First-principles data

| Formula | Symmetry | Case | Method | Remark | Result |
|---|---|---|---|---|---|
| NiAgZnBi2 | P1 | - | r2SCAN+rVV10 | - | ΔEf -0.05 eV per atom |
| K2Ba2GaGe2 | Pm | - | r²SCAN | - | V/N 42.4 A^3/atom |
| Ca6TiO8 | Fm-3m | NSP calculation | r²SCAN | - | density ρ 3.31 g/cc; energy of cohesion 5.94 eV per atom |
| TiCo5Bi | P3 | - | r²SCAN | - | V/N 14.1 A^3/atom |
| La2MoO6 | I-42m | - | SCAN | - | density ρ 5.28 g/cc |
| V3Mn20C6(100) surface | I4/mmm | - | r²SCAN | - | E_surf 2.11 J/m2 |
| SrTiSi4N7 | P63mc | (10-11) surface | r²SCAN | may be polar | E_surf 1.78 J/m2 |
| Mo2Sb3P2 | P1 | - | r2SCAN+rVV10 | - | V/N 21.7 A^3/atom |